DFT results

formula  symmetry  functional  remark  net spin moment [μ_B/atom]
CaBe2Ge2-type SrPd2Sb2  -  r²SCAN  -  0.00
KH  P63/mmc  r²SCAN+rVV10  -  0.00
Li4PCl  #141  r²SCAN  -  0.00
Ti3C2N  #194  r²SCAN  -  0.00
K2SrBe2H8  #166  r²SCAN+rVV10  -  0.00
K2Ge3O7  #36  r²SCAN+rVV10  -  0.00
LiSGaF (LiSrGaF6)  -  r²SCAN+rVV10  -  0.00
Cs2WTe4  #11  r²SCAN+rVV10  -  0.00
TiNbGaC  #186  r²SCAN  -  0.00
Ca7Mg5Te4O24  #146  r²SCAN  -  0.00
RbCaICl2  Cmcm  r²SCAN+rVV10  -  0.00
Mn2Cr2Te5  #166  r²SCAN+rVV10  the magnetic order is undecided  0.00